According to r²SCAN, Sc₂AsSb (P4/mmm) has a density of states within about 0.4 eV of the Fermi energy of 0.134 states/eV per atom.